Calculated properties

Calculations on the reaction [C4H9S]* + SiH(NMe2)3 → NMe2* + [C4H9S]SiH(NMe2)2 (SiH(NMe2)3 = tris(dimethylamino)silane) at a full inhibitor layer of butanethiol (bound by BuSH → C4H9S* + ½ H2; 6.1 per nm²) on clean copper (111) surface (surface cell area 1.48 nm², p = 10 Pa) with transition-state theory on rev-vdW-DF2//r²SCAN+rVV10 (remark: not checked against measurements; a surface atom is drawn up, over an unknown barrier; an inhibitor lifts off the surface, over an unknown barrier; from a constrained structure, not a true saddle; the final products' energy is unknown; with estimated vibrations) yield a log10 of the net rate per site in s⁻¹, ignoring competing reactions (150 °C) of -56.0, a log10 of the net rate per site in s⁻¹, ignoring competing reactions (250 °C) of -45.7 and a log10 of the net rate per site in s⁻¹, ignoring competing reactions (350 °C) of -38.7.
Calculations on the reaction O-H* + Ru(tmm)(CO)3 → O-Ru(CO)3(tmm·H)* (Ru(tmm)(CO)3 = tricarbonyl(trimethylenemethane)ruthenium) at a full inhibitor layer of octylphosphonic acid (bound by OctPO3H2 + OH* → PC8H18O3* + H2O; 4.1 per nm²), less one molecule per cell, on amorphous SiO2 with 4.1 OH per nm² (1.45 nm² cell, gas at 10 Pa) with transition-state theory on r²SCAN+rVV10 (remark: not checked against measurements; an unconfirmed saddle; one patch of a glass that a learned potential made; the product can fall back, so it assumes a further step that takes 1 s; the reference layer relaxed to a lower form; the slab has a lower form; with estimated vibrations) yield a log10 of the net rate per site in s⁻¹, ignoring competing reactions (150 °C) of -25.3, a log10 of the net rate per site in s⁻¹, ignoring competing reactions (250 °C) of -23.2 and a log10 of the net rate per site in s⁻¹, ignoring competing reactions (350 °C) of -21.8.
Calculations on the reaction MoO2Cl2 → MoO2Cl(H)* + Cl* (addition of the surface's O-H to its oxo ligand, with what it took from the surface in brackets, in which further bonds part too) on aminated monoclinic HfO2(001) surface with 3.8 NH2 and 3.8 OH groups per nm² (all in bridging sites) (surface cell area 1.06 nm², p = 10 Pa) with transition-state theory on rev-vdW-DF2//r²SCAN+rVV10 (remark: this method missed its lab check on sticking probabilities; a lower path may exist; other bonds change too; the product can fall back, so it assumes a further step that takes 1 s; the saddle may be that of another motion; the slab has a lower form; with estimated vibrations) yield a log10 of the net rate per site in s⁻¹, ignoring competing reactions (150 °C) of -2.0, a log10 of the net rate per site in s⁻¹, ignoring competing reactions (250 °C) of -2.1, a log10 of the net rate per site in s⁻¹, ignoring competing reactions (350 °C) of -3.8 and a log10 of the net rate per site in s⁻¹, ignoring competing reactions (450 °C) of -5.2.
Calculations on the reaction O-[C6H11]* + MoO2Cl2 → O-MoOCl2(O[C6H11])* at a full inhibitor layer of 3-hexyne (bound by hexyne + H* → C6H11*; 2.8 per nm²), less one molecule per cell, on native cobalt oxide, modelled as wurtzite CoO(0001) with 5.7 bridging OH/nm² (surface cell area 1.40 nm², p = 10 Pa) with transition-state theory on rev-vdW-DF2//r²SCAN+rVV10 (remark: not checked against measurements; an unconfirmed saddle; its electronic state is in doubt; other bonds change too; the product can fall back, so it assumes a further step that takes 1 s; this method nearly closes the oxide's gap; with estimated vibrations) yield a log10 of the net rate per site in s⁻¹, ignoring competing reactions (250 °C) of -5.4, a log10 of the net rate per site in s⁻¹, ignoring competing reactions (400 °C) of -3.2 and a log10 of the net rate per site in s⁻¹, ignoring competing reactions (550 °C) of -4.3.
Calculations on the reaction [C2H3O2]* + Ru(C6H6)(chd) → [C2H3O2]Ru(C6H6)* + chd (Ru(C6H6)(chd) = (benzene)(1,3-cyclohexadiene)ruthenium) at a full inhibitor layer of acetic acid (bound by AcOH → C2H3O2* + ½ H2; 7.6 per nm²) on clean ruthenium (0001) surface (surface cell area 1.57 nm², p = 10 Pa) with transition-state theory on r²SCAN+rVV10 (remark: not checked against measurements; from a constrained structure, not a true saddle; the true top may be higher; with estimated vibrations) yield a log10 of the net rate per site in s⁻¹, ignoring competing reactions (150 °C) of -31.8 and a log10 of the net rate per site in s⁻¹, ignoring competing reactions (250 °C) of -25.9.
Calculations on the reaction Si(OH)(OtBu)3 → Si(OH)(OtBu)2* + OtBu* (Si(OH)(OtBu)3 = tris(tert-butoxy)(hydroxy)silane) at a full inhibitor layer of aniline (bound by aniline → C6H6N* + ½ H2; 2.7 per nm²) on clean tungsten (110) surface (surface cell area 1.48 nm², p = 10 Pa) with transition-state theory on r²SCAN+rVV10 (remark: not checked against measurements; from a constrained structure, not a true saddle; the final products' energy is unknown; with estimated vibrations) yield a log10 of the net rate per site in s⁻¹, ignoring competing reactions (150 °C) of -66.3, a log10 of the net rate per site in s⁻¹, ignoring competing reactions (250 °C) of -54.5 and a log10 of the net rate per site in s⁻¹, ignoring competing reactions (350 °C) of -46.4.
With transition-state theory on rev-vdW-DF2//r²SCAN+rVV10, we obtain for the reaction Cl* + Hf(NMe2)4 → NMe2* + HfCl(NMe2)3 (Hf(NMe2)4 = tetrakis(dimethylamido)hafnium) on Cl/NH-terminated β-Si3N4(0001) (6.0 Cl nm⁻², 6.0 NH nm⁻²) (surface cell area 1.50 nm², p = 10 Pa) (remark: this method missed its lab check on sticking probabilities) a log10 of the net rate per site in s⁻¹, ignoring competing reactions (150 °C) of -26.1, a log10 of the net rate per site in s⁻¹, ignoring competing reactions (250 °C) of -22.4, a log10 of the net rate per site in s⁻¹, ignoring competing reactions (350 °C) of -19.9 and a log10 of the net rate per site in s⁻¹, ignoring competing reactions (450 °C) of -18.0.
With transition-state theory on rev-vdW-DF2//r²SCAN+rVV10, we obtain for the reaction O-H* + MoOCl4 → O-MoCl4(OH)* on hydroxylated rutile SnO2(110), with 4.7 terminal OH and 4.7 bridging OH per nm² (surface cell area 1.29 nm², p = 10 Pa) (remark: this method missed its lab check on sticking probabilities; a lower, reacted state exists; includes a surface proton's move; other bonds change too; sensitive to the slab's thickness; the product can fall back, so it assumes a further step that takes 1 s; the saddle may be that of another motion; with estimated vibrations) a log10 of the net rate per site in s⁻¹, ignoring competing reactions (150 °C) of -10.6, a log10 of the net rate per site in s⁻¹, ignoring competing reactions (250 °C) of -11.2, a log10 of the net rate per site in s⁻¹, ignoring competing reactions (350 °C) of -11.6 and a log10 of the net rate per site in s⁻¹, ignoring competing reactions (450 °C) of -11.9.
Calculations on the reaction Ru(EtCp)2 → C14H17Ru* + H* (by C-H scission; Ru(EtCp)2 = bis(ethylcyclopentadienyl)ruthenium) at a full inhibitor layer of aniline (bound by aniline → C6H6N* + ½ H2; 3.0 per nm²), less one molecule per cell, on clean rhodium (111) surface (surface cell area 0.99 nm², p = 10 Pa) with transition-state theory on r²SCAN+rVV10 (remark: not checked against measurements; assumes that the H is carried off; r2SCAN+rVV10's magnetism here may be an artefact; with estimated vibrations) yield a log10 of the net rate per site in s⁻¹, ignoring competing reactions (150 °C) of 4.2, a log10 of the net rate per site in s⁻¹, ignoring competing reactions (250 °C) of 4.1 and a log10 of the net rate per site in s⁻¹, ignoring competing reactions (350 °C) of 4.1.
Calculations on the reaction O-[C6H11]* + Ru(EtCp)2 → O-Ru(EtCp)* + [C6H11]EtCp (Ru(EtCp)2 = bis(ethylcyclopentadienyl)ruthenium) at a full inhibitor layer of 3-hexyne (bound by hexyne + H* → C6H11*; 3.1 per nm²), less one molecule per cell, on TiN(111) with a full monolayer of O at the next-layer N lattice sites and 1/3 ML H bonded to O (surface cell area 1.62 nm², p = 10 Pa) with transition-state theory on optB88-vdW//r²SCAN+rVV10 (remark: not checked against measurements; a surface atom is drawn up, over an unknown barrier; from a constrained structure, not a true saddle; other bonds change too; the final products' energy is unknown; with estimated vibrations) yield a log10 of the net rate per site in s⁻¹, ignoring competing reactions (150 °C) of -54.1, a log10 of the net rate per site in s⁻¹, ignoring competing reactions (250 °C) of -44.0 and a log10 of the net rate per site in s⁻¹, ignoring competing reactions (350 °C) of -37.0.
With transition-state theory on HSE06-D3(BJ)//r²SCAN+rVV10, we obtain for the reaction O-H* + Ru(tmm)(CO)3 → O-Ru(CO)3(tmm·H)* (Ru(tmm)(CO)3 = tricarbonyl(trimethylenemethane)ruthenium) at a full inhibitor layer of bis(dimethylamino)dimethylsilane (bound by SiMe2(NMe2)2 + H* → SiC4H12N* + C2H7N; 2.0 per nm²), less one molecule per cell, on a-MoO3 with 4.1 OH/nm² (Mo native oxide model) (surface cell area 1.46 nm², p = 10 Pa) (remark: not checked against measurements; an unconfirmed saddle; one patch of a glass that a learned potential made; with estimated vibrations) a log10 of the net rate per site in s⁻¹, ignoring competing reactions (150 °C) of -6.4, a log10 of the net rate per site in s⁻¹, ignoring competing reactions (250 °C) of -5.5 and a log10 of the net rate per site in s⁻¹, ignoring competing reactions (350 °C) of -4.9.
Calculations on the reaction [C4H9S]* + Ru(tmm)(CO)3 → [C4H9S]Ru(tmm)(CO)2* + CO (Ru(tmm)(CO)3 = tricarbonyl(trimethylenemethane)ruthenium) at a full inhibitor layer of butanethiol (bound by BuSH → C4H9S* + ½ H2; 5.0 per nm²) on 0.50 ML O/Mo(110) in the (2×1) phase (3-fold hollow sites) (surface cell area 1.82 nm², p = 10 Pa) with transition-state theory on r²SCAN+rVV10 (remark: not checked against measurements; from a constrained structure, not a true saddle; the final products' energy is unknown; with estimated vibrations) yield a log10 of the net rate per site in s⁻¹, ignoring competing reactions (150 °C) of -33.7, a log10 of the net rate per site in s⁻¹, ignoring competing reactions (250 °C) of -27.5 and a log10 of the net rate per site in s⁻¹, ignoring competing reactions (350 °C) of -23.2.